DFT results

Calculations on a two-dimensional crystal of hexagonal SnSSe (P63mc, No. 186) (4-layer-thick film) with rev-vdW-DF2 (remark: doubtful) yield an ionization potential of 6.53 eV.